trigonal K2Fe2Cr3O9 [P-3m1] (element: K) was studied in derived from the filling of voids (a learned potential's choice of filling), where its capacity on filling it with K equals 51 mAh/g.